| Crystal | Space group | Method | Result |
|---|---|---|---|
| Y2CS | P63/mmc | DFT (r2SCAN) | volume 19 Å³/atom |
| cubic BaIrGa3 intermetallic | Pm-3m, No. 221 | DFT (r2SCAN) | reflectance (450 nm) 47 %; reflectance (550 nm) 42 %; reflectance (633 nm) 44 %; reflectance (650 nm) 43 % |
| TmCu3S3 | R-3 | DFT (r2SCAN) | electron effective mass 0.84 m_e |
| CaCrF6 | R-3 | hybrid DFT (HSE06) | sizes of the largest moments within atomic spheres (Cr) 1.64 μB |
| rhombohedral ordered Zn3In0.25Ga1.75 | R-3m, No. 166 | DFT (r2SCAN) | reflectance (450 nm) 88 %; reflectance (550 nm) 88 %; reflectance (633 nm) 87 %; reflectance (650 nm) 87 % |
| orthorhombic Y3Ir3Zn intermetallic | Cmcm, No. 63 | DFT (r2SCAN) | absorption of a small sphere in water (400 to 700 nm) 16 μm²/μm³; absorption of a small sphere in water (700 to 1350 nm) 4.5 μm²/μm³ |
| Rh4ZnGa3 | Pmmm | DFT (r2SCAN) | nearest neighbours (Rh–Ga) 2.55 Å; nearest neighbours (Rh–Zn) 2.59 Å |
| hexagonal scandium zirconium boride Sc3ZrB8 | P6/mmm, No. 191 | DFT (r2SCAN) | elastic constant (C11) 532 GPa; elastic constant (C12) 46.0 GPa; elastic constant (C13) 75.4 GPa; elastic constant (C33) 409 GPa; elastic constant (C44) 203 GPa |
| orthorhombic BaIn5 intermetallic | Cmmm, No. 65 | DFT (r2SCAN) | states at the Fermi level per eV per atom of its element (Ba 5d) 0.46; states at the Fermi level per eV per atom of its element (In 5s) 0.069; states at the Fermi level per eV per atom of its element (In 5p) 0.32 |
| orthorhombic platinum copper germanide Pt5Cu2Ge | Pbam, No. 55 | DFT (r2SCAN) | computed band gap 0.0 eV |
| MgHf3Zr2N6 | C2/m | DFT (r2SCAN) | field gradient Vzz (Mg) 0.09 ×10²¹ V/m²; field gradient's asymmetry (Mg) 0.19; quadrupole coupling size (Mg) 0.445 MHz; highest NQR line (Mg) 0.133 MHz; field gradient Vzz (Zr) -0.61 ×10²¹ V/m²; field gradient's asymmetry (Zr) 0.12 |
| tetragonal HfTa2Al2 intermetallic | P4/mbm, No. 127 | DFT (r2SCAN) | colour CIELAB (L*) 72; colour CIELAB (a*) 1; colour CIELAB (b*) -3; colour CIELAB (C*) 3 |